4H-SiC [P63mc], interstitial gold atom, 4H polytype, charge 0, spin 1/2, about C1 symmetry, nucleus: Si with 2 C at 1.79 to 1.83 Å, 1 Au at 2.15 Å and 2 Si at 2.45 to 2.49 Å, with the most spin / DD-PBE0 on HSE06 geometries (remark: this charge is never the stable one; the isotropic part lacks core polarization) / isotropic ²⁹Si hyperfine coupling a: -404 MHz / axial ²⁹Si hyperfine coupling b (A∥ = a + 2b): -48.0 MHz
diamond cubic Si [Fd-3m], gallium–platinum complex (Ga_Si–Pt_Si), charge 0, spin 1/2, about Cs symmetry, nucleus: Si with 3 Si at 2.34 to 2.36 Å and 1 Pt at 2.35 Å, 2.35 Å from the atom with the most spin / DD-PBE0 on HSE06 geometries (remark: the isotropic part lacks core polarization) / isotropic ²⁹Si hyperfine coupling a: -65.0 MHz / axial ²⁹Si hyperfine coupling b (A∥ = a + 2b): -23.2 MHz